formula & space group & case & method & remark & result & expt. \\
\hline
La2Pd4ZnAl3 & C222 & Ga substituting for Al (4-fold site), 1 in 9 & PBEsol & - & substitution energy E_sub -0.05 eV & - \\
Rh3AuZn4 & Pmmm & lithium substitutional on zinc (next to 4 Au and 4 Rh), on 1 of 16 sublattice sites & r²SCAN+rVV10 & - & density of states within about 0.4 eV of the Fermi energy 0.356 states/eV per atom & - \\
AgTlO2 & R-3m & (11-20) face, film 6.9 angstroms in thickness & r²SCAN+D4 & - & E_vac − E_CBM 5.07 eV & - \\
TaMoSe2Te2 & P3m1 & bromine substitutional on tellurium (site 1 of 4), on 1 of 12 sublattice sites & r²SCAN+rVV10 & doubtful & total spin magnetic moment of the cell 4.848 μB; largest atomic spin magnetic moment 0.485 μB & - \\
NaCl-type YbP & - & neutral vacant ytterbium site, supercell of 32 atoms, under ytterbium-rich conditions & r²SCAN & doubtful & formation energy 6.49 eV & - \\
GeBi2Te4 & R-3m & niobium substitutional on bismuth, on 1 of 8 sublattice sites & r²SCAN+rVV10 & - & substitution energy E_sub 0.27 eV & - \\
K2NaZnF6 & I4/m & aluminum substitutional on zinc, on 1 of 4 sublattice sites & r²SCAN & - & density of states within about 0.4 eV of the Fermi energy 0.456 states/eV per atom & - \\
Hf2WSi2 & P4/mbm & (100) surface, 16.5 Å film & PBEsol & - & density of states within about 0.2 eV of the Fermi energy 0.581 states/eV per atom & - \\
PtAgCu5Al & R3m & - & MS-B86bl & doubtful: it includes the strain energy of another functional's geometry & formation energy per atom -0.10 eV per atom & - \\
Ga4AlN3P2 & C2 & (100) surface, 3.8 Å film & PBEsol+D3 & - & E_vac − E_CBM 4.61 eV & - \\
monoclinic V6C5 & C2/m & (110) face, film 12.5 angstroms in thickness & HSE06 & - & theoretical band gap 0.00 eV & bulk V6C5 (phase not stated): band gap = 0 eV (metallic, no gap) \\
Fr2NaTlCl6 & Fm-3m & lithium substitutional on sodium, on 1 of 4 sublattice sites & r²SCAN+D4 & - & theoretical widest gap in the density of states around EF 3.232 eV; theoretical energy of the lowest unoccupied state relative to the highest occupied state 2.212 eV & - \\
Ta3Mo2Rh & P4/mmm & iron substitutional on molybdenum, on 1 of 8 sublattice sites & r²SCAN & - & density of states within about 0.4 eV of the Fermi energy 0.613 states/eV per atom; spin polarisation of the electronic states near the Fermi level 4.74 %; total spin magnetic moment of the cell 1.011 μB; largest atomic spin magnetic moment 1.719 μB & - \\
PdAuSnBi & P3m1 & - & HSE06 & - & density of states within about 0.4 eV of the Fermi energy 0.373 states/eV per atom & - \\
BaCaGe & Pnma & (100) face, film 17.0 angstroms in thickness & HSE06 & - & E_vac − E_CBM 3.65 eV & - \\
AuCu3-type UIn3 & - & silicon substitutional on indium, on 1 of 24 sublattice sites & PET-OMat-S (machine-learned potential) & - & substitution energy E_sub 0.24 eV & - \\